Computed values

formula & system & theory & remark & result \\
\hline
V_Si + 2 H near the SiO2/Si0.75Ge0.25(001) interface, Si0.75Ge0.25 strained to the Si lattice & located in Si0.75Ge0.25, interface 1 at a distance of 0.9 Å & r²SCAN & one site in one model; one charge is only metastable; includes a wider rearrangement of the stack; the same calculation in HSE06 missed its lab check & ε(+1/0) − E_VBM, Si0.75Ge0.25 -1.44 eV \\
Si vacancy close to the interface of a Si0.75Ge0.25 epilayer pseudomorphically strained to Si(001) & in the silicon, 3.4 Å away from interface 1 & HSE06 & one site in one model; a nearby site is lower; a lower state of another sort isn't counted; this method missed its lab check & ε(0/-1) − E_VBM, Si0.75Ge0.25 0.47 eV \\
V_Si near the interface of HfO2-capped SiO2 on Si0.75Ge0.25(001) strained to Si & depth 3.1 Å into Si0.75Ge0.25 from interface 4 (bottom Si0.75Ge0.25(001)/SiO2 interface), bonded to 2 Ge and 2 Si & r²SCAN & one site in one model; not converged with the cell's size; the same calculation in HSE06 missed its lab check & ε(-1/-2) − E_VBM, Si0.75Ge0.25 0.47 eV \\